DFT results

Ca$_3$CoO$_6$ (Fm$\bar{3}$m, cubic) / PBEsol+SOC / max. atomic spin moment m$_s$ 1.345 Bohr magnetons / maximum on-site orbital magnetic moment (absolute value) 0.057 Bohr magnetons
ordered Sn$_{0.5}$Si$_{2.5}$N$_4$ (Pm, monoclinic), [010], [001] shear strain component = +2.25% / DFT (PBEsol) / directional harmonic mean hole mass ⟨1/m$_h$*⟩⁻¹ 1.255 mₑ / median of the energy distribution of optical transitions 8.795 eV / strain-induced change in total energy 1.455 meV atom⁻¹ / shear stress τ 1.829 GPa
ZrTa$_2$SiC$_4$ (R3m, rhombohedral) / r2SCAN-L (remark: doubtful: it includes the strain energy of another functional's geometry) / heat of formation -0.4 eV atom⁻¹
Zr$_3$CrSe$_6$ (R$\bar{3}$, rhombohedral) / PET-OMat-S (machine-learned potential) / volume per atom 22 Å3/atom
W$_3$VSe$_8$ (P$\bar{6}$m2, hexagonal), under biaxial strain of +0.8% in the (10$\bar{1}$0) plane / rev-vdW-DF2 / magnetic moment 0.1 μ_B/atom
ordered AlBr$_{1.5}$I$_{1.5}$ (P$\bar{6}$, hexagonal), at 3 GPa / rev-vdW-DF2 / volume per atom 31 Å3/atom
Sr$_2$UNiO$_6$ (Fm$\bar{3}$m, cubic) / EV93 (remark: doubtful) / directional harmonic mean hole mass ⟨1/m$_h$*⟩⁻¹ 2.023 mₑ
Ta$_2$V$_3$W (R$\bar{3}$m, rhombohedral) / HSE06 hybrid DFT / bulk modulus B 243 GPa
PbBiAsS$_5$ (P$\bar{1}$, triclinic) / DFT (PBEsol) / theoretical band gap 1.3 eV
La$_2$MnZnAs$_2$S$_2$ (P$\bar{4}$m2, tetragonal) / DFT (PBEsol) / ρ 5.783 g/cm³ / average nearest-neighbour interatomic distance 2.657 Å / a 4.433 Å / unit-cell parameter c 8.943 Å / S-site bond length averaged over the 4 nearest neighbours 2.740 Å
TiTe$_3$ (P4/mmm, tetragonal), under biaxial strain of +1% in the (110) plane / SCAN+rVV10 / magnetic moment 0.5 μ_B/atom
Sn$_5$SSe$_3$Te (I4mm, tetragonal), uniaxial [001] strain of +2% / r2SCAN meta-GGA / volume per atom 29 Å3/atom
Ta$_3$V$_2$CN$_4$ (P3m1, trigonal) / r2SCAN+SOC / volume per atom 10 Å3/atom
TaNbVWTe$_8$ (Cm, monoclinic) / rVV10 / volume per atom 27 Å3/atom
CsBrF$_2$ (R$\bar{3}$m, rhombohedral), at the lattice parameters of CsClF$_2$ / r2SCAN meta-GGA / electron effective mass m* 1.37 mₑ
Ir$_3$Pd$_5$ (P4/mmm, tetragonal) / SevenNet-l3i5 (machine-learned potential) / heat of formation 0.1 eV atom⁻¹
Mo$_2$CuAl$_2$Ga (I4/mmm, tetragonal) / PET-OMat-S (machine-learned potential) (remark: without LO-TO splitting) / top zone-centre optical mode 356 cm-1
TaRhPtZn (I-4m2) / PBEsol+DMFT / largest persistent d-electron local moment in the paramagnet 0.040 Bohr magnetons / max. instantaneous d moment 1.191 Bohr magnetons / mass enhancement m*/m 1.027
TiGeSe$_4$O$_{12}$ (P$\bar{1}$, triclinic) / r2SCAN meta-GGA / ρ 3.842 g/cm³ / average nearest-neighbour interatomic distance 1.735 Å / a 5.147 Å / length of lattice vector b 7.061 Å / unit-cell parameter c 7.475 Å / Ge-site bond length averaged over the 6 nearest neighbours 1.896 Å
CaNi$_2$Sb$_2$ (P4/nmm, tetragonal) / r2SCAN+rVV10 (remark: doubtful: it includes the strain energy of another functional's geometry) / energy relative to the I4/mmm phase -22.93 meV atom⁻¹
CrFeIr$_2$ (P2/m, monoclinic) / r2SCAN meta-GGA (remark: doubtful) / theoretical band gap 0.0 eV
Mo$_4$NiGaS$_8$ (F$\bar{4}$3m, cubic), at the lattice parameters of Cr$_4$NiGaS$_8$ / TM / DOS near E$_F$ (about ±0.4 eV) 0.451 states/eV per atom
Zr$_3$Zn$_4$Si$_2$ (P$\bar{6}$2m, hexagonal) / DFT (PBEsol) / lowest zone-center optical phonon frequency (negative if imaginary) 85.27 cm-1
C$_4$H$_6$N$_2$S$_3$ (P2$_1$/c, monoclinic) / PET-MAD-S 1.6+D3(BJ) (machine-learned potential) / heat of formation 0.0 eV atom⁻¹
HfFeBC (P4/nmm, tetragonal), under biaxial strain of +3% in the (001) plane / DFT (PBEsol) (remark: not the ground state) / volume per atom 11 Å3/atom
Fe$_5$Co$_2$Pt (R3m, rhombohedral), under biaxial strain of +3% in the (0001) plane / HSE06 hybrid DFT / DOS near E$_F$ (about ±0.2 eV) 0.261 states/eV per atom / spin polarization near the Fermi level -6.58 % / max. atomic spin moment m$_s$ 3.398 Bohr magnetons / strain-induced change in total energy 24.34 meV atom⁻¹ / ⟨σ$_∥$⟩ (tension positive) 9.936 GPa
Ga4SSeTe4 (R3m) / r2SCAN+rVV10 / volume per atom 25 Å3/atom
InH$_3$ (R$\bar{3}$c, rhombohedral), at 10 GPa / WC / DOS near E$_F$ (about ±0.2 eV) 0.043 states/eV per atom
wurtzite CdSe (P63mc), +4.5% shear strain between [0001] and [11-20] / EV93 / directional harmonic mean hole mass ⟨1/m$_h$*⟩⁻¹ 0.338 mₑ [measured: unstrained CdSe (P63mc): hole mass 0.6 m_e (density-of-states)]
Bi$_2$AsSeCl (I$\bar{4}$m2, tetragonal) / DFT-LDA / lowest zone-center optical phonon frequency (negative if imaginary) -77.44 cm-1
Rb2Pb3Te5 (C2/m) / r2SCAN meta-GGA / volume per atom 41 Å3/atom
Ag5Te2Se (C2/c) / v2-sregTM (remark: doubtful: the average over energy may be far from the value at the Fermi level itself, and can even change the other way) / DOS near E$_F$ (about ±0.4 eV) 0.377 states/eV per atom